GGA-PBEsol run on tetragonal Cr1 La2 O4 in I4/mmm finished: N(E) within ~0.2 eV of EF = 0.400 states/eV per atom, spin polarisation in the vicinity of the Fermi level = -12.62 %, highest spin moment of any atom = 2.115 Bohr magnetons
GGA-PBEsol run on cubic ordered LiMg0.5Cd0.5 in Fm-3m finished: N(E) within ~0.2 eV of EF = 0.342 states/eV per atom, average Fermi velocity = 9.994 10⁵ m/s
GGA-PBE run on rhombohedral La2 S6 W1 in R-3, pressurized to 4.5 GPa (remark: doubtful) finished: N(E) within ~0.2 eV of EF = 0.216 states/eV per atom
GGA-PBE run on trigonal C2 N1 Ta6 in P312, biaxial ε∥ = +1.5%, (0001) plane finished: N(E) within ~0.2 eV of EF = 0.335 states/eV per atom, strain energy Es = 9.212 meV atom⁻¹, mean biaxial stress (tension positive) = 6.952 GPa
DFT-LDA run on La2FeScO6 in P4/mmm finished: N(E) within ~0.2 eV of EF = 0.362 states/eV per atom, spin polarisation in the vicinity of the Fermi level = -78.62 %, highest spin moment of any atom = 2.009 Bohr magnetons
PBE+D3 run on monoclinic Ag5 Cu2 In3 in Pm, pressurized to 1.5 GPa finished: N(E) within ~0.2 eV of EF = 0.326 states/eV per atom
RPBE run on hexagonal Ag1 La1 Zn1 in P-6m2, uniaxial [11-20] strain of +1% finished: N(E) within ~0.2 eV of EF = 0.794 states/eV per atom, strain energy Es = 0.355 meV atom⁻¹, axial stress under uniaxial loading (tensile positive) = 0.580 GPa
DFT-LDA run on bcc Fe, (111)-plane biaxial strain: +4.5%, cell clamped out of plane finished: N(E) within ~0.2 eV of EF = 0.957 states/eV per atom, average Fermi velocity = 3.879 10⁵ m/s, spin polarisation in the vicinity of the Fermi level = 13.83 %, highest spin moment of any atom = 2.356 Bohr magnetons, strain energy Es = 65.61 meV atom⁻¹, mean biaxial stress (tension positive) = 19.31 GPa; vs expt.: unstrained Fe (bcc, Im-3m): ordered moment = 2.22 μB (for Fe, polarised neutron diffraction)
GGA-PBE run on L10 MnGa in P4/mmm, +1% biaxial strain in the (001) plane finished: N(E) within ~0.2 eV of EF = 0.484 states/eV per atom, average Fermi velocity = 5.052 10⁵ m/s, spin polarisation in the vicinity of the Fermi level = -29.26 %, highest spin moment of any atom = 2.533 Bohr magnetons, strain energy Es = 1.742 meV atom⁻¹, mean biaxial stress (tension positive) = 2.196 GPa
GGA-PBEsol run on rhombohedral Hg1 In1 in R-3m finished: N(E) within ~0.2 eV of EF = 0.404 states/eV per atom, average Fermi velocity = 13.24 10⁵ m/s
vdW-DF run on LaPd2As2 in I4/mmm finished: N(E) within ~0.2 eV of EF = 0.361 states/eV per atom
WC run on CGeSi4 in Imm2, -1.5% uniaxial strain along [100] finished: N(E) within ~0.2 eV of EF = 0.085 states/eV per atom